DFT results

Q: What does harmonic transition-state theory on optB88-vdW//rev-vdW-DF2 give for the reaction cyclo[CH2CH2CH2CH2CH2CH2CH2CH]* → cyclo[CH2CH2CH2CH2CH2CH2CHCH]* + H* on Ru(0001) (remark: the same calculation in rev-vdW-DF2 missed its lab check on barriers)?
A: The lg(k_fwd/s⁻¹) at 200 °C is 11.3, the lg(k_fwd/s⁻¹) at 300 °C is 11.7, the lg(k_fwd/s⁻¹) at 400 °C is 11.9 and the log10 of the reverse rate constant in s⁻¹ at 300 °C, per site at unit coverages is 5.6.

Q: What does harmonic transition-state theory on r²SCAN+rVV10//rev-vdW-DF2 give for the reaction Al(CH3)F* → Al(CH3)* + F* on Mo(321) (remark: the same calculation in rev-vdW-DF2 missed its lab check on barriers)?
A: The lg(k_fwd/s⁻¹) at 200 °C is 11.6, the lg(k_fwd/s⁻¹) at 300 °C is 11.8, the lg(k_fwd/s⁻¹) at 400 °C is 12.0 and the log10 of the reverse rate constant in s⁻¹ at 300 °C, per site at unit coverages is 8.8.